| Crystal | System | Method | Remark | Result |
|---|---|---|---|---|
| fluorinated α-Al2O3(0001), with 15.3 bridging F per nm², then modified (O replaced by 2 F: 4.4 per nm²) | recoil ejection of AlF from the surface, kick along the outward normal to the group AlF as a whole with ligands that it shared with its neighbours, which has 5 Al-F and 1 F-Al bonds to the surface and whose Al lies 1.17 Å below the highest atom, 1.37 nm² cell at 0 K | r²SCAN+rVV10 on r²SCAN geometries | not checked against measurements | neutral AlF removal energy at frozen geometry 15.49 eV |
| initially bare wurtzite ZnO(10-10), then modified (O replaced by 2 Cl: 4.5 per nm²) | recoil ejection of ZnCl from the surface, kick along the outward normal to the group ZnCl as a whole with ligands that it shared with its neighbours, which has 1 Zn-O, 2 Zn-Cl and 1 Cl-Zn bonds to the surface and whose Zn lies 1.23 Å below the highest atom, 1.34 nm² cell at 0 K | r²SCAN+rVV10 on r²SCAN geometries | not checked against measurements | neutral ZnCl removal energy at frozen geometry 6.63 eV |
| a-HfO<sub>2</sub> with OH at 6.7 per nm², then fluorine-substituted (F for OH, 6.7 per nm²) | recoil ejection of HfF from the surface, outward-normal kick to the whole HfF group incl. shared ligands, 4 Hf-O, 2 Hf-F and 1 F-Hf bonds to the surface, Hf 3.49 Å below the highest atom, 1.19 nm² cell, 0 K | r²SCAN+rVV10 on r²SCAN geometries | not checked against measurements; a learned potential made the glass | neutral HfF removal energy at frozen geometry 22.13 eV |
| initially clean W(110) with 14.2 F atoms added per nm² | recoil ejection of F from the surface, topmost F, bonded to 2 W atoms of the slab, initial velocity along the outward normal, 0.85 nm² supercell, T = 0 K | r²SCAN+rVV10 on r²SCAN geometries | the same calculation in r2SCAN missed its lab check on differences between elements' cohesive energies | E<sub>removal</sub> (neutral F to infinite separation, unrelaxed) 5.41 eV |
| Cl-terminated Si(111) (initially one Cl per surface Si) with 0.9 Cl atoms per nm² replaced by F | recoil ejection of F from the surface, F knocked outward at 0° to the surface normal, starting 0.46 Å below the highest atom, 1 F-Si bond to the substrate, 1.15 nm² supercell at 0 K | r2SCAN meta-GGA | this method missed its lab check on differences between elements' cohesive energies | E<sub>removal</sub> (neutral F to infinite separation, unrelaxed) 5.73 eV |
| initially bare Al(110), then modified (added F: 2.2 per nm²) | recoil ejection of F from the surface, kick along the outward normal to the F atom, which has 1 F-Al bond to the surface and is outermost, 0.90 nm² cell at 0 K | RPBE on r²SCAN geometries | the same calculation in r2SCAN missed its lab check on differences between elements' cohesive energies | E<sub>removal</sub> (neutral F to infinite separation, unrelaxed) 5.21 eV |
| bare Mo(100) | recoil ejection of Mo from the surface, kick 25° from the outward normal at a random open azimuth to the Mo atom, which has 9 Mo-Mo bonds to the surface and is outermost, 0.79 nm² cell at 0 K | PBEsol on r²SCAN geometries | the same calculation in r2SCAN missed its lab check on differences between elements' cohesive energies | E<sub>removal</sub> (neutral Mo to infinite separation, unrelaxed) 7.97 eV |
| α-quartz (SiO<sub>2</sub>) (0001) with 9.7 geminal SiOH/nm², 9.7 OH/nm² replaced by Cl | recoil ejection of OSiCl3 from the surface, entire OSiCl<sub>3</sub> fragment knocked perpendicularly away from the surface, initially held by 1 O–Si bond with its O atom 2.95 Å lower than the highest atom, lateral cell area 1.44 nm², 0 K | HSE06 on r²SCAN geometries | not checked against measurements | neutral OSiCl<sub>3</sub> removal energy at frozen geometry 5.29 eV |